crystal & symmetry & system & functional & remark & result & observed \\
\hline
tetragonal Co$_{2}$FeSn & P4/mmm & - & DFT (LDA) & doubtful: it relaxed to a cell whose proportions differ from the given one's by over 8% & orbital part of the moment on the most strongly magnetic element 0.112 μ_B & - \\
orthorhombic Ge$_{4}$HfMo$_{2}$Zr$_{3}$ & Amm2 & - & DFT-PBEsol & - & average volume per atom 17.3 Å^3/atom & - \\
orthorhombic AlAs$_{6}$Ga$_{3}$In$_{2}$ & C222 & (001)-plane biaxial strain: +1.5% & PET-MAD-S 1.6 (machine-learned potential) & - & average volume per atom 25.0 Å^3/atom & - \\
Ba2PbBr3I3 & P3 & - & PET-OMAD-S (machine-learned potential) & - & B$_{0}$ 30 GPa & - \\
orthorhombic CV$_{3}$ & Pnma & - & DFT-r2SCAN & - & density ρ 6.286 g/cc; mean nearest-neighbor separation 2.127 angstrom; lattice constant a 5.468 angstrom; lattice parameter b 6.581 angstrom; c-axis lattice parameter 4.840 angstrom; ⟨d⟩ from the V site to its 2 NNs 2.143 angstrom & - \\
rhombohedral BaBr$_{12}$Sn$_{2}$Sr & R-3m & - & DFT-r2SCAN & - & calculated minimum direct band gap 1.686 eV & - \\
rhombohedral NiSi$_{2}$TiV$_{2}$ & R-3m & (0001)-plane biaxial strain: -4.5% & rev-vdW-DF2 & - & calculated band gap 0.00 eV & - \\
rhombohedral InMoN$_{2}$ & R-3m & - & DFT-r2SCAN & - & density of states within about 0.2 eV of the Fermi energy 0.582 states/eV per atom; Fermi velocity averaged over the Fermi surface 3.894 10⁵ m/s & - \\
rhombohedral F$_{3}$K$_{3}$O$_{3}$Te & R3 & - & SevenNet-l3i5 (machine-learned potential) & - & ΔE$_{f}$ -2.02 eV/atom & - \\
CoNi12Au3 & P4/mmm & on the lattice of CoNi12Cu3 & PET-OMat-S (machine-learned potential) & - & elastic modulus C$_{44}$ 150.4 GPa; Poisson's ratio (Hill) 0.341; polycrystalline longitudinal sound velocity 5.871 km/s; v$_{t}$ (polycrystal) 2.881 km/s; θ$_{D}$ from the mean sound velocity 434.2 K & - \\
monoclinic Ge$_{2}$Ni$_{3}$Ru$_{3}$Si$_{2}$ & Cm & (010)-plane biaxial strain: +1% & r2SCAN+rVV10 & - & calculated band gap 0.00 eV & - \\
rhombohedral H$_{6}$RhY & R-3m & uniaxial [0001] strain of -1% & TASK & - & calculated minimum direct band gap 2.851 eV & - \\
monoclinic N$_{2}$Se$_{2}$Sr$_{5}$ & C2/m & (001)-plane biaxial strain: -3% & MACE-MPA-0 (machine-learned potential) & - & average volume per atom 26.2 Å^3/atom & - \\
trigonal Co$_{2}$Nb$_{3}$PtSi$_{3}$ & P3m1 & - & SevenNet-l3i5 (machine-learned potential) & - & elastic modulus C$_{44}$ 46.26 GPa; Poisson's ratio (Hill) 0.404; polycrystalline longitudinal sound velocity 5.168 km/s; v$_{t}$ (polycrystal) 2.071 km/s; θ$_{D}$ from the mean sound velocity 277.3 K & - \\
orthorhombic K$_{2}$O$_{2}$Pd & Cmc2$_{1}$ & - & revTPSS & - & CBM effective mass 2.00 m_0 & - \\
Gd2MoO6 & I-42m & at 16 GPa & DFT-PBEsol & - & maximum atom-resolved spin moment 6.771 μ_B & - \\
cubic Ga$_{6}$O$_{12}$SSr$_{4}$ & I-43m & (001)-plane biaxial strain: +2.25% & PET-OMat-S (machine-learned potential) & - & energy difference ΔE with respect to the unstrained lattice 3.639 meV/atom; average in-plane stress (tensile positive) 1.485 GPa & - \\
Ti4N5 & C2/m & - & DFT-HSE06 & - & density of states within about 0.2 eV of the Fermi energy 0.170 states/eV per atom & - \\
trigonal S$_{7}$SeSn$_{2}$Zr$_{2}$ & P3m1 & - & HSE03 & - & onset energy of strong light absorption (abs. coeff. 10/μm) 2.217 eV; spectral reflectance at 589 nm 31.71 %; refractive index at 589 nm 3.552; k (589 nm) 0.291; refractive index at 193 nm 2.485; k (193 nm) 2.197 & - \\
MnFeCo2Ni4 & Pmm2 & - & optPBE-vdW & - & magnetization M 1.41 μ_B/atom & - \\
rhombohedral As & R-3m & - & rev-vdW-DF2 & - & lattice constant a 3.710 angstrom; c-axis lattice parameter 23.62 angstrom; density ρ 5.302 g/cc; mean nearest-neighbor separation 2.534 angstrom & As (grey, rhombohedral, R-3m): density 5.7 g/cm³ \\
Na3Cl2Br & P-3m1 & - & PET-OMAD-S+D3(BJ) (machine-learned potential) & - & average volume per atom 22.1 Å^3/atom & - \\
monoclinic AsFeP & P2/m & - & DFT-HSE06 & - & density ρ 6.627 g/cc; mean nearest-neighbor separation 2.282 angstrom; lattice constant a 5.052 angstrom; lattice parameter b 2.764 angstrom; c-axis lattice parameter 5.806 angstrom; angle β between the conventional lattice vectors a and c 91.26 deg & - \\
Pd2PTe3 & P-3m1 & - & MACE-MPA-0 (machine-learned potential) & - & lowest zone-center optical phonon frequency (negative if imaginary) 44.91 cm-1 & - \\
Rb2PtC6N6 & P-31m & on the lattice of K2PtC6N6 & DFT (LDA) & - & calculated band gap 5.87 eV & - \\
monoclinic Cu$_{2}$Ni & C2/m & 16 GPa & DFT-PBEsol & - & average volume per atom 10.2 Å^3/atom & - \\
trigonal B$_{4}$In$_{2}$PSb$_{5}$ & P3m1 & (0001)-plane biaxial strain: +0.75% & DFT-HSE06 & - & density of states within about 0.4 eV of the Fermi energy 0.266 states/eV per atom & - \\
orthorhombic Ba$_{3}$Co & Cmmm & - & DFT-HSE06 & - & lowest zone-center optical phonon frequency (negative if imaginary) -40.79 cm-1 & - \\
monoclinic Ga$_{2}$Pd$_{3}$SnSr$_{3}$ & Cm & - & optB88-vdW & doubtful: it includes the strain energy of another functional's geometry & ΔE$_{f}$ -0.63 eV/atom & - \\
Al13C2 & R-3m & - & DFT-HSE06 & without LO-TO splitting & top zone-centre optical mode 853 cm-1 & - \\
monoclinic CuHgInTe$_{3}$ & Cm & - & MACE-MPA-0 (machine-learned potential) & without LO-TO splitting & top zone-centre optical mode 161 cm-1 & - \\
monoclinic Ca$_{3}$Ge$_{6}$Sr & Pm & - & DFT-HSE06 & - & calculated band gap 0.00 eV & - \\